formula, space group, case, functional, remark, result, expt.
Th2N2Se, P-3m1, -, r²SCAN, -, density 9.32 g/cm³; energy above competing phases -305 meV/atom; cohesive energy 7.00 eV/atom, "density 9.43 g/cm³ (Ce2O2S type, X-ray density, X-ray diffraction)"
ordered Sc1.5Al0.5N, Cmcm, temperature: 300, Boltzmann equation in r²SCAN, -, "mean width of the phonons, as a share of their frequency, at 300 K by the Boltzmann equation in r2SCAN 0.90 %; share of the lattice thermal conductivity that is tunnelling between modes at 300 K by the Boltzmann equation in r2SCAN 1.61 %", -
V2Ti2C3, C2/m, -, r²SCAN, -, shear modulus 157 GPa; Young's modulus 378 GPa, -
Pt3Na2Ge, R-3m, -, r²SCAN, -, net magnetic moment 0.00 μB per atom, -
In5Pd2Sc4, Pbam, -, r²SCAN, -, volume 21.1 Å³ per atom, -
B20 CoSi, P213, -, r²SCAN, -, width of the hyperbolic range of photon energy 0.00 eV; chroma C* 3; lightness L* 72; redness a* -3; yellowness b* 1; share of sunlight that a flat surface absorbs 54 %, -
Ca10InNb5O24, P-1, "start: r²SCAN, carriers: electrons", G0W0@r²SCAN, or more, "electron mass by G0W0, in the heaviest direction 50 mₑ", -
PtLi2O2, Immm, -, "derived from AMSET without the carriers' screening of phonons (r²SCAN's bands fitted to HSE06's, with spin-orbit coupling), and from the phonons' Boltzmann equation (r²SCAN+rVV10)", -, peak figure of merit with holes at 600 K for the lattice scaled from 300 K 0.060, -
BaBS3, P2_1/c, -, DD-RSH-CAM with spin-orbit coupling, -, calculated band gap 4.72 eV, -
MgZnSn2As4, I-4, (102) surface, r²SCAN+rVV10, -, surface energy 0.81 J/m², -
AlTi3C, P4/mbm, -, r²SCAN, -, phonon-limited resistivity at 300 K along the best direction in r2SCAN 39.56 μΩ cm; ratio of the highest to the lowest resistivity by direction in r2SCAN 1.05; phonon-limited resistivity at 77 K by Ziman's formula in r2SCAN 4.62 μΩ cm; rise of the phonon-limited resistivity with temperature at 300 K in r2SCAN 0.393 % per K; Drude lifetime of the electrons at 300 K in r2SCAN 13.0 fs; plasma energy in r2SCAN 3.06 eV, -
GaAg3, P-6m2, -, r²SCAN, -, formation energy 0.01 eV per atom, -
brannerite-type V2MgO6, -, -, r²SCAN, -, net magnetic moment 0.00 μB per atom, -
HfMoSb4, Cm, -, LDA, -, density 9.62 g/cm³; energy above competing phases 5 meV/atom; states at Fermi level 0.14 per eV per atom, -
spinel Co2ZnO4, -, -, r²SCAN+rVV10, -, volume 9.3 Å³ per atom, -
Sc2GeSe, R-3m, -, r²SCAN, -, free path beyond which half of the heat is carried at 300 K by the Boltzmann equation in r2SCAN 24.7 nm; share of the heat-carrying phonons' scattering that is by four-phonon collisions at 300 K by the Boltzmann equation in r2SCAN 9.3 %, -
PtNdGe, I4_1md, -, r²SCAN, -, volume 22.2 Å³ per atom, -
AlCdSbS, R3m, -, "r²SCAN with independent particles and G0W0's gap, at long wavelengths", -, long-wave birefringence by independent particles 0.022; long-wave refractive index by independent particles 2.65, -
Al3Au2La, C2/m, -, r²SCAN, -, plasma energy in r2SCAN 3.66 eV; resistivity at 300 K of a square wire 8 nm wide in r2SCAN 25.0 μΩ cm; phonon-limited resistivity at 77 K by Ziman's formula in r2SCAN 5.09 μΩ cm; Drude lifetime of the electrons at 300 K in r2SCAN 12.5 fs; rise of the phonon-limited resistivity with temperature at 300 K in r2SCAN 0.361 % per K; ratio of the highest to the lowest resistivity by direction in r2SCAN 3.77, -
Pd4Sr2As3, I-4m2, -, isotropic Eliashberg theory in r²SCAN, -, superconducting temperature by isotropic Eliashberg theory 0.3 K, -
Nb2Rh5, Cmmm, (010) surface, r²SCAN, -, work function 4.78 eV, -
AlFe3Er2, R-3m, -, r²SCAN, -, formation energy -0.18 eV per atom, -
GeIBr, P-3m1, -, "a calculation of effective masses (r²SCAN on HSE06+D3's structure, without spin-orbit coupling)", -, distance from the holes' edge to the other spin's 0.00 eV, -
anti-CdI2-type Ti2O, P-3m1, -, r²SCAN+DMFT at 600 K with no U on the anions, -, "weight of the conductivity under 0.5 eV by DMFT, as a share of the bands' 90 %; daylight transmittance of a metal's 10 nm film by DMFT 28 %; solar absorptance of a flat surface by DMFT 45.7 %; absorption coefficient at 5000 nm by DMFT 32.1 per μm; reflectance at 5000 nm by DMFT 91 %; paramagnet's gap in DMFT's optics 0.0 eV", -
Sr2Al2O5, Ima2, (310) surface, r²SCAN+rVV10, may be polar, surface energy 2.08 J/m², -
Sr2SiO4, Cmc21, -, "r²SCAN0, of the electrons alone, at long wavelengths", -, birefringence 0.053; refractive index 1.828, "Sr2SiO4 (phase not stated): refractive index 1.727 (at 656.3 nm, middle principal value)"
AlW3V4, Im-3m, -, r²SCAN, -, density 11.32 g/cm³; cohesive energy 5.93 eV/atom; states at Fermi level 0.35 per eV per atom, -
CrNiTe4, C2/m, (100) face, r²SCAN, -, surface energy 0.09 J/m², -
Bi2GaBa, I4/mmm, -, r²SCAN, -, net magnetic moment 0.00 μB per atom, -
MgZnTeSe, P3m1, "temperature: 900, bands: hse06, carriers: electrons, doping: 19", "strained cells' levels (r²SCAN, without spin-orbit coupling)", -, electrons' deformation potential 5.2 eV, -
Ga4GeSb2Se, I-4, -, r²SCAN, -, calculated band gap 0.48 eV, -
Zr2HfGe2, P4/mbm, -, r²SCAN, -, volume 19.3 Å³ per atom, -